DFT results

tetragonal Ti2CN (space group I41/amd, no. 141), B_{i} diffusion, at the highest-energy saddle point for 3D diffusion, B coordinated by 1 N and 1 C by r²SCAN → shortest boron-nitrogen distance 1.39 Å, shortest boron-carbon distance 1.47 Å, B offset from the nearest ideal N position 1.44 Å, boron hopping distance 1.78 Å